Calculations on CH₃CH(CH₃)OH(ads) → CH₃C(CH₃)OH(ads) + H(ads) on Ir(111) at a PF₃ precoverage of 2.9 nm⁻² (1.03 nm² of surface per periodic cell) with r²SCAN+rVV10//rev-vdW-DF2 (remark: the same calculation in rev-vdW-DF2 missed its lab check on clean surfaces' barriers; any barrier to entering the layer is left out) yield an apparent activation barrier, referenced to the gas-phase reactant of -0.31 eV.
With DFT (r2SCAN), we obtain for an O atom (bonded to 1 Ga and 3 Zn; 3.67 Å from the defect) at interstitial H (charge +1; as a hydroxyl; nearest metals Ga at 2.3 Å, Ga at 2.4 Å, Ga at 2.7 Å, Ga at 3.0 Å and Ga at 3.0 Å) in a-InGaZnO (In:Ga:Zn = 1:4:1) (remark: not checked against measurements; a learned potential made the glass; without the cell's charged background, about 0.2 eV higher per unit of positive charge; with the core hole its sign may differ) an initial-state contribution to the O 1s binding energy shift from the average over O atoms in the defect-free film of 0.17 eV and a change in the atom's initial-state O 1s binding energy on introducing the defect of 0.03 eV.
Calculations on the reaction CH2NH2* → CH2* + NH2* on Al/Ru-terminated RuAl(110) with harmonic transition-state theory on RPBE//rev-vdW-DF2 (remark: further bonds break past the saddle) yield a log10 k_fwd (s⁻¹) at 200 °C of 3.8, a log10 k_fwd (s⁻¹) at 300 °C of 5.5, a log10 k_fwd (s⁻¹) at 400 °C of 6.7 and a log10 k_b (s⁻¹ per site, unit coverages) at 300 °C of 2.7.
Calculations on rs-MgO (16-f.u. supercell, 2 Mg replaced with Cd) (one quasi-random cell, stress-free, space group Fmmm, pseudocubic axes a ≤ b ≤ c, single domain at 0 K and fixed strain) with r²SCAN+rVV10 with PBEsol's Born charges and ε∞ (remark: this method missed its lab check; r2SCAN+rVV10 misses the rise in permittivity seen in real (Be,Mg)O films) yield a mean static dielectric constant ε_0 of 11.7, a zero-frequency relative permittivity along a of 11.6, a static κ along the b axis of 11.6 and a static dielectric constant along c of 11.8.
With hybrid DFT (HSE06), we obtain for Ti on Si's site next to interstitial O in 4H-SiC (space group P63mc) (4H polytype, charge -1, spin 1/2, on the quasi-cubic site of Si, about Cs symmetry, nucleus: Ti with 1 O at 1.95 Å and 4 C at 2.03 to 2.08 Å, part of the defect and with the most spin) (remark: this charge is never the stable one; sensitive to the k-mesh) a Voronoi spin population of the atom of 0.473 electrons, a s-projected spin magnetization within the atom's PAW sphere of 0.006 electrons, a net p-electron spin within the atom's projector augmented-wave sphere of 0.021 electrons and a d contribution to the site's PAW-sphere spin magnetisation of 0.375 electrons.
Calculations on Cu(CF₃C(O)CC(CF₃)O)* ⟶ Cu* + CF₃C(O)CC(CF₃)O* over the mixed Al/Cu termination of θ-phase CuAl₂(101) with optB88-vdW//rev-vdW-DF2 (remark: the same calculation in rev-vdW-DF2 missed its lab check; an earlier saddle may be higher) yield a forward barrier E_a,fwd, referenced to the adsorbed reactant of 0.29 eV.
Calculations on the reaction Mo(acac)3* → Mo(CH3C(O)CC(CH3)O)(acac)2* + H* on Mo(110) precovered with 11.4 Si per nm² (1.75 nm² cell, acac: acetylacetonate) with harmonic transition-state theory on rev-vdW-DF2 (remark: this method missed its lab check on clean surfaces' barriers; may be too fast, as any rise to the separated fragments isn't counted) yield a log10 k_fwd (s⁻¹) at 200 °C of 6.5, a log10 k_fwd (s⁻¹) at 300 °C of 7.7, a log10 k_fwd (s⁻¹) at 400 °C of 8.6 and a log10 of the reaction probability per incident gas molecule at 300 °C of -0.2.
Calculations on a free-standing (010) film of 6 cation layers cut from polar orthorhombic (Pca21) Hf0.5Zr0.5O2 (polar axis c, Hf and Zr in alternate planes, 2×1 cell, bare, doped with 1 Ti for Hf per 53 Å² cell, dopants in the outermost cation layer) with r²SCAN+rVV10 (remark: not checked against measurements; the k-mesh can miss a band edge) yield an ionization potential (IP) at the face nearest the dopants of 7.90 eV, an ionization energy (IE) on the side opposite the dopants of 8.07 eV, a dopant-side electron affinity of 3.90 eV, an electron affinity (E_vac − E_C), far face of 4.08 eV and a computed band gap (counting any surface states) of 4.00 eV.
Calculations on wz-AlN:Ca,Ti with 16.7% Ca and 16.7% Ti as percentages of all cation sites ((0001)-oriented film at +3% epitaxial strain, biaxial, one Al₃₂Ca₈Ti₈N₄₈ special quasirandom structure, uniform switching through the hexagonal layered (h-BN-type) phase) with r²SCAN+rVV10 (remark: not checked against measurements) yield a polarization switching barrier of 160.9 meV per formula unit, an energy difference between the reversed and initial states at fixed dopant positions of -6.0 meV per formula unit and a half of the polarisation reversal 2P_s along the c-axis of 103.0 μC cm⁻².
With PBEsol on r²SCAN geometries, we obtain for an Li atom occupying an W site in amorphous Ta₄₀W₃₅Si₂₅ (averaged over sites) (remark: not checked against measurements; a learned potential made the glass; only 1 site gave a value; sites were chosen for an easy hop of the host's atom) a solute–vacancy binding energy for an adjacent W vacancy (positive = attraction) of 0.10 eV, a ΔE‡ for the hop into a neighboring W vacancy of 1.40 eV and a vacancy-mechanism activation energy referenced to W self-diffusion, ΔE_m − E_b with E_b positive for attraction of -1.43 eV.
Calculations on Zn_Al substitutional defect at a 30° Shockley partial with As core in cubic AlAs (aluminium arsenide) (space group F4̄3m) (Burgers vector 1/6⟨112⟩, line along ⟨110⟩, glide plane (111), core structure: glide set, with its core atoms paired along the line, one defect per 16.1 Å of line) with DFT (r2SCAN) (remark: not checked against measurements) yield a (0/-1) transition level above the bulk valence band maximum for the defect in bulk material of 0.10 eV.
With LC-ωPBE-D3(BJ)/SMD//B3LYP-D4 with no outer waters, we obtain for the electrode reaction [TeO₂F₄]²⁻ + 2H⁺ + 2e⁻ ⇄ [TeOF₄]²⁻ + H₂O (aqueous) (remark: the same calculation in ωB97M-V/SMD missed its lab check; the method's mean absolute error on like measurements is 0.44 V) an E°_red (vs. SHE) of 1.09 V.
Calculations on Al–N(CH₃)₂ bond cleavage in Al(N(CH₃)₂)(Cp)*, giving Al(Cp)* and N(CH₃)₂*, on Al-terminated NiAl(100) with optB88-vdW//rev-vdW-DF2 (remark: the same calculation in rev-vdW-DF2 missed its lab check; an adsorbate's ring lies on the surface, and has nearly left its metal) yield a forward barrier E_a,fwd, referenced to the adsorbed reactant of 1.11 eV.
Calculations on planar-constrained hexagonal h-AlN with 8.33% of the cations replaced by Zn and 8.33% by Ti (epitaxially strained to the (0001) plane of the wurtzite phase at -1% biaxial strain, single Al₄₀Zn₄Ti₄N₄₈ SQS) with HSE06 on r²SCAN+rVV10 geometries (remark: this method missed its lab check) yield a computed band gap (counting any defect levels) of 2.35 eV.
With RPBE on rescaled r²SCAN geometries, we obtain for an excess nitrogen atom in a-W₆₄B₂₀N₁₆ (one supercell, highest-energy transition state of the easiest percolating path, with W atoms at 1.98, 2.00 and 2.12 Å, ZPE not included) (remark: not checked against measurements; a cell of the glass isn't fully settled; the settled glass's own saddles weren't calculated, which makes the barrier unsure; exchange with the host's own atoms wasn't searched, and may be easier; for H in metallic glasses such barriers are mostly above the measured ones; a learned potential made the glass) an activation energy for permeation per atom relative to N₂ gas of 1.49 eV.
Calculations on SiH₃SiHSiH₃ at the Si-terminated (111) surface of CoSi₂ precovered by 0.7 iPr-dad per nm² (1.49 nm² cell, iPr-dad: 1,4-diisopropyl-1,4-diazabutadiene) with rev-vdW-DF2 (remark: this method missed its lab check on clean surfaces; a pose with a barely broken bond is lower; an adsorbed state may be short-lived) yield an E_f (vs. SiH₄(g), H₂(g)) of -1.26 eV.
Calculations on aqueous Zr-O scission with H₂SO₄ as the etching species (Zr(OH)₃-OZr(OH)₃ cluster for ZrO₂) (1 M pre-complexed etchant, +3 explicit H2O, new metal-ligand bond forms first) with PBE0-D3(BJ)/SMD//B3LYP-D4 (remark: this method missed its lab check; the metal has fewer neighbors than in many solids, so may react far more easily than its film; the metal may hold too few waters; ωB97M-V's barriers on metals are below measured ones; forms with a further bridge, which can be much lower, were left out) yield a common logarithm of the transition-state theory (TST) rate per bond per second with 1 molar pre-associated etchant at 25 °C of 4.9.
Calculations on the etch step (*O)3Si(OH) + HF(g) + H2O(g) → (*O)2SiF(OH) + *OH + H2O(g) (HF breaking the Si-O back bond, with H2O as the proton's relay) on α-quartz SiO2(10-10) with 7.6 vicinal silanols per nm² (1.31 nm² cell) with rev-vdW-DF2//r²SCAN+rVV10 (remark: r2SCAN+rVV10 missed its lab check on barriers; a higher saddle may lie on the way) yield an activation energy E_a with respect to the adsorbed reactant state of 1.96 eV, an energy of the transition state with respect to the infinitely separated reactants of 0.61 eV and a reverse activation energy relative to the adsorbed products of 0.67 eV.
Calculations on the aqueous cleavage of the Si-Si bond of Si(OH)3-SiH2BH3⁻ (a cluster model of boron-doped silicon) by OH⁻ (3 further explicit waters, etchant at 1 mol/L, associative path) with DLPNO-CCSD(T)/CBS//B3LYP-D4 plus ωB97M-V/SMD solvation (remark: this method missed its lab check; the change with temperature is unreliable; continuum solvation is poor at so high a charge) yield a per-bond log10 TST rate (rate in s⁻¹) for 1 M etchant at T = 80 °C of -0.7.
With r²SCAN+rVV10, we obtain for a surface O atom (bonded to 3 Zr, and to Zn of the adsorbate; 1.9 Å below the adsorbate-free surface's top heavy atom) beside the adsorbed product of the step O-H* + ZnEt2 → O-ZnEt* + C2H6 on hydroxylated m-ZrO₂(1̄11) with 2.3 terminal OH, 2.3 bridging OH and 2.3 H₂O per nm² (adsorption density 0.75 nm⁻²) (remark: the product may have lower forms) a shortest O–Zr bond length of 2.10 Å, a distance from O to its farthest bonded Zr neighbor of 2.30 Å and an O–Zn bond length to the adsorbate of 2.26 Å.
Calculations on the gas-phase protolysis MnCp2 + HCl → MnCpCl + CpH with ωB97X-D3(BJ) (remark: a ground state's spin is unsure) yield a Mn–C bond distance (reacting bond, first reactant) of 2.39 Å, a BO_Mayer(Mn–C) of the reacting bond in reactant 1 of 1.41 and an atomic charge of Mn in the first reactant from Hirshfeld population analysis of 0.37 e.
Calculations on [PtCl(OH)₃]²⁻(aq) (SP-4 geometry, singlet spin state) with B3LYP-D4/C-PCM with 12 explicit outer waters yield an average Pt–Cl bond length of 2.355 Å, an average Pt–OH bond length of 2.045 Å, a H-bond count with outer waters (solute as donor) of 0.00 and a number of H-bonds accepted from outer-shell waters of 7.
With rev-vdW-DF2, we obtain for the reaction Zr(N(CH3)2)4(g) + 2 SiH4(g) → ZrSi2(s) + 4 CH3NCH2(g) + 6 H2(g) (remark: this method missed its lab check, putting depositions too far uphill) a ΔE_elec of reaction of 4.11 eV, a Δ_rG at 200 °C, p_i = 1 bar for every gas of -0.88 eV, a Δ_rG at 300 °C, p_i = 1 bar for every gas of -1.76 eV and a Δ_rG at 400 °C, p_i = 1 bar for every gas of -2.65 eV.
With HSE06 ΔSCF on r²SCAN geometries, we obtain for a Ta-on-Hf substitution next to a Zr-site vacancy in HfZrO₄ (hafnium zirconate) (space group Pc) (polar orthorhombic phase, Hf and Zr in alternate (001) planes, charge -3, atom: O with 1 Hf at 1.97 Å and 1 Zr at 1.97 Å, 2.2 Å from the defect) (remark: such values missed their lab check) a ΔE_B(O 1s) relative to the same site in the perfect lattice of -1.34 eV and an O 1s BE shift referenced to the mean over O sites in the pristine host of -1.57 eV.
Calculations on a Zn atom (bonded to 3 O; to 4 O without the defect; 1.99 Å from the defect) at an O vacancy (charge 0; the missing O was bonded to 1 In, 1 Ga and 1 Zn; nearest metals Ga at 1.6 Å, In at 1.6 Å, Zn at 2.0 Å, In at 3.3 Å and Zn at 3.4 Å) in amorphous In-Ga-Zn oxide (In:Ga:Zn = 2:1:2) with HSE06 on r²SCAN geometries (remark: such values missed their lab check; a learned potential made the glass) yield a zinc-67 quadrupolar coupling C_Q of 27.1 MHz.
With rev-vdW-DF2//r²SCAN+rVV10, we obtain for the ligand transfer F* + BCl3 → Cl* + BFCl2, which hands Cl to a top Sc atom (originally bonded to 5 F; already with 1 Cl in place of as many F) on (100) ScF₃ at the fivefold site (simulation cell with a 1.62 nm² cross-section parallel to the surface) (remark: not checked against measurements; other bonds change too) a reaction energy before product desorption, relative to the separated reactants of -0.29 eV.
With ωB97X-D3(BJ), we obtain for the reactant complex of the gas-phase ligand exchange RuF5 + Al(CH3)2Cl → RuClF4 + Al(CH3)2F (quartet) a distance between the Ru and F atoms whose bond is broken in the reaction of 2.11 Å, a Mayer bond index of the Ru-F bond that the reaction cleaves of 0.27, a distance between the Al and Cl atoms whose bond is broken in the reaction of 2.10 Å, a Mayer bond index of the Al-Cl bond that the reaction cleaves of 1.20, a r(Ru–Cl) for the bond made in the reaction of 5.09 Å and a Ru–Cl Mayer BO (bond made in the reaction) of 0.00.
Calculations on gaseous Te(CF3)Cl (name: chloro(trifluoromethyl)tellurium) with G0W0@ωB97X-D3(BJ)//ωB97X-D3(BJ) (remark: not checked against measurements) yield a binding energy of occupied level 14 counted down from the HOMO, degenerate levels counted once of 38.4 eV and a binding energy of occupied level 15 counted down from the HOMO, degenerate levels counted once of 41.1 eV.
With DFT (r2SCAN), we obtain for interstitial F (Fᵢ) diffusion in orthorhombic Mo₂C (molybdenum hemicarbide) (space group Pbcn) (highest-lying saddle-point configuration for fluorine migration in the [001] direction, with 5 Mo and 2 C beside the migrating atom) an energy ħω of the lower of the two F modes transverse to the diffusion path (frozen lattice) of 31 meV and a ħω of F (stiffer of two modes perpendicular to the path, fixed host) of 63 meV.
Calculations on the oxidative attack of H₂O₂ on the Al–As bond of the Al(OH)₂(H₂O)–AsH₂ cluster model of AlAs in water (3 extra explicit H2O, [etchant] = 1 M, multistep oxidation pathway) with LC-ωPBE-D3(BJ)/SMD//B3LYP-D4 (remark: this method missed its lab check; includes the metal's uptake of water; the metal may hold too few waters) yield a Gibbs free energy of the product complex relative to the separated reactants at 25 °C of -390.4 kJ/mol.
Calculations on an Ta atom inserted into amorphous Si₂N₂O (mean over the most stable site of each cell) with r²SCAN+rVV10 on r²SCAN geometries (remark: not checked against measurements; a learned potential made the glass; the guest binds to a flaw of the glass in some cells) yield a (+3/+2) charge transition level above the VBM of 0.13 eV, a (+2/+1) charge transition level above the VBM of 0.67 eV and a (+1/0) charge transition level above the VBM of 1.93 eV.
With PBEsol ΔSCF on r²SCAN+rVV10 geometries, we obtain for a surface Ti atom (bonded to 8 Si, and to Cl and Mo of the adsorbate; level with the adsorbate-free surface's top heavy atom; one of 2 alike) beside reacted MoCl5 (split into Cl3Mo (on Si and Ti) and 2 × Cl (on Ti)) on bare (001) surface of C54-TiSi₂ (adsorption density 0.64 nm⁻²) (remark: its lab check passed, but had no case like this; the thin slab distorts; the surface is metastable, as it has a lower form; may be in another magnetic state; its calibration, in a metal, may not carry over; other products may be lower) a Ti 2p3/2 core-level binding energy relative to E_F (calibrated against one experimental peak) of 453.94 eV.